DFT results

WC predicts that Nb1 W1 (space group #65) has a density of states within about 0.2 eV of the Fermi energy of 0.584 states/eV per atom and a Fermi-surface average of vF of 7.948 10⁵ m/s.

r2SCAN meta-GGA predicts that the (100) surface of LaNiBN (space group P4/nmm) (3.8 Å film) has a density of states within about 0.2 eV of the Fermi energy of 0.590 states/eV per atom.

GGA-PBEsol gives the (001) Al2 Cu3 surface (space group #12) (10.3 Å thick layer) a density of states within about 0.2 eV of the Fermi energy of 0.319 states/eV per atom.

GGA-PBE gives the (001) Pd1 Sn4 surface (space group #68) (9.8 Å thick layer) (remark: doubtful) a density of states within about 0.2 eV of the Fermi energy of 0.597 states/eV per atom.

r2SCAN meta-GGA predicts that the (001) epsilon-Ti2N surface (space group #136) (6.0 Å thick layer) has a density of states within about 0.2 eV of the Fermi energy of 0.937 states/eV per atom.

r2SCAN+rVV10 predicts that the (001) rock-salt ZrN surface (20.5 Å thick layer) has a density of states within about 0.2 eV of the Fermi energy of 0.335 states/eV per atom.

GGA-PBEsol predicts that an ultrathin sheet of Hf1 Te3 (space group #11) (2-layer-thick film) has a density of states within about 0.2 eV of the Fermi energy of 0.333 states/eV per atom.

GGA-PBE predicts that the (111) L12 ScAl3 surface (space group #221) (9.4 Å thick layer) (remark: doubtful) has a density of states within about 0.2 eV of the Fermi energy of 0.481 states/eV per atom.

r2SCAN meta-GGA predicts that an ultrathin sheet of As1 Bi1 In2 (space group #99) (2-layer-thick film) has a density of states within about 0.2 eV of the Fermi energy of 0.144 states/eV per atom.

optB86b-vdW gives the (11-20) Cu2 Th1 surface (space group #191) (10.8 Å thick layer) a density of states within about 0.2 eV of the Fermi energy of 0.882 states/eV per atom.

GGA-PBE gives the (0001) surface of TaGeSi (space group P3212) (8.9 Å film) (remark: doubtful) a density of states within about 0.2 eV of the Fermi energy of 0.719 states/eV per atom.

r2SCAN meta-GGA gives the (11-20) N1 Ta1 surface (space group #187) (7.3 Å thick layer) a density of states within about 0.2 eV of the Fermi energy of 0.486 states/eV per atom.